## trigonal Cd2SSe (P3m1)
LDA results
average electron effective mass: 0.05 m0

## moissanite-6H (carborundum), started as P63mc
r2SCAN results
ΔE (vs. Cm phase): -713.3 meV atom⁻¹

## cubic TaWCo6 (Fm-3m)
LDA results
formation energy from the elements: -0.26 eV per atom

## hexagonal CdIn2GeO6 (P-6m2), at 7.5 GPa
r2SCAN results
(V − V0)/V0: -5.049 %

## WMoSe4, sheet, +1% biaxial strain in its plane
r2SCAN results
harmonic average of the effective mass of holes over crystal directions: 0.491 m0
energy relative to the unstrained structure: 2.739 meV atom⁻¹
mean in-plane 2D stress (positive = tensile): 1.444 N/m

## tetragonal LiBiHf2O6 (I-42m)
PBEsol results
remark: doubtful
harmonic average of the effective mass of holes over crystal directions: 1.335 m0

## KInP2S7 (C2), -1.5% biaxial strain in the (010) plane
r2SCAN results
maximum first-shell bond length around phosphorus: 2.141 angstrom
strain perpendicular to the (010) plane: 0.884 %

## tetragonal RhCuAl2 (P4/mmm)
r2SCAN results
formation energy from the elements: -0.70 eV per atom

## orthorhombic YCu (Pnma), on the lattice of YNi
PBE results
density of electronic states g(E) within roughly 0.2 eV on either side of the Fermi level: 0.863 states/eV per atom

## MoReS4, ultrathin sheet
PBE results
density of electronic states g(E) within roughly 0.2 eV on either side of the Fermi level: 0.548 states/eV per atom

## tetragonal RbMnTe2 (I-4m2), +3% biaxial strain in the (100) plane, other dimensions held
PBEsol results
theoretical band gap Eg: 0.00 eV

## rhombohedral MgFeO3 (R-3), +1% uniaxial strain along [0001]
PBEsol results
lattice parameter a: 4.888 angstrom
lattice parameter c: 13.71 angstrom
ρ: 4.501 g/cm3
avg. NN distance rNN: 1.898 angstrom
minimum first-shell coordination distance d_min of Fe: 1.870 angstrom
maximum first-shell bond length around iron: 1.878 angstrom

## hexagonal Sc2GaAlO6 (P-6m2), -3.6% biaxial strain in the (0001) plane, other dimensions held
PBEsol results
harmonic average of the effective mass of holes over crystal directions: 1.176 m0
mean in-plane stress σ∥ (positive = tensile): -20.56 GPa

## trigonal RuNi (P-3m1)
PBEsol results
product of resistivity and electron mean free path in the ab plane: 5.606 10⁻¹⁶ Ω m²
c-axis resistivity scaling figure of merit (ρ0λ): 5.186 10⁻¹⁶ Ω m²

## Ta6AlSiC4 (P-6m2)
PBE results
V/N: 13.2 A^3/atom

## rhombohedral Ge4Si3C3 (R3m)
GFN1-xTB (tight binding) results
density of electronic states g(E) within roughly 0.2 eV on either side of the Fermi level: 0.404 states/eV per atom

## MoAl2 (P4/mmm)
PBEsol results
lowest zone-centre optic mode frequency (negative when imaginary): 156.5 cm-1

## B2 MoW (Pm-3m)
PBE results
Poisson's ratio (Hill): 0.296
vL (polycrystal): 5.637 km/s
aggregate shear-wave velocity VS: 3.037 km/s
Debye temperature from elastic constants: 400.7 K

## Bi4PO4Br (C2/m)
r2SCAN results
average electron effective mass: 0.19 m0

## t-tellurium
PBE results
lattice parameter c: 5.960 angstrom
ρ: 6.056 g/cm3
observed: a = 4.45, c = 5.9 Å (hexagonal), density 6.24 g/cm³ (hexagonal-rhombohedral, 293 K)

## tetragonal SrPbBr4 (P4/nmm), at 8 GPa
HSE06 results
theoretical direct band gap: 3.190 eV

## monoclinic RhCu3Al8 (C2)
PBEsol results
formation energy from the elements: -0.31 eV per atom

## tetragonal Co2PtNi9 (P4/mmm)
PET-OMat-S (machine-learned potential) results
formation energy from the elements: -0.01 eV per atom

## orthorhombic WMoIrPt (Pmm2), +1% uniaxial strain along [001]
PBE results
V/N: 15.3 A^3/atom